Calculated properties

rMS-RPBEl predicts that a (10-10)-oriented surface of Zr2Hf in P6/mmm (film thickness 12.9 Å) has an electron work function of 3.05 eV.
HSE06 gives a neutral vacancy on the copper sublattice (14-fold site) in Cu2Ru3TaTi4 in Cm (30-atom cell, chemical potentials of the pure elements) (remark: doubtful: it includes the strain energy of another functional's geometry) an energy of formation of 1.02 eV.
PBEsol predicts that SnZnNa2S4 in I-42m has a directionally averaged hole effective mass (harmonic mean) of 1.556 m_e, a G_VRH of 7.92 GPa, an E_Hill of 22.30 GPa, a C11 of 46.47 GPa, a C12 of 41.97 GPa and a C13 of 29.85 GPa.
MS-PBEl gives V2ZrGe2 in P4/mbm (remark: doubtful: it includes the strain energy of another functional's geometry) a formation energy from the elements of -0.43 eV atom⁻¹.